Computed values

According to DFT-r2SCAN, the recoil ejection of SiF from the surface of Si(110) with one Si-H bond per outermost atom, of which 2.4 per nm² are converted to Si-F (SiF with 3 Si-Si bonds to the surface given a translational kick straight out along the normal, its Si starting 1.31 Å under the highest atom, in a 1.25 nm² cell at 0 K) (remark: Bader's method divides the host's own bonds unreliably) has an initial Bader charge of the Si recoil atom of 0.71 e and a mean partial charge from Bader analysis on the silicon attached to it before momentum transfer of 0.48 e.